First-principles data

According to HSEsol, Sn₂PbSi (space group P-6m2) ([0001] axis strained uniaxially by -3%) (remark: doubtful) has a density of states within about 0.2 eV of the Fermi energy of 0.134 states/eV per atom.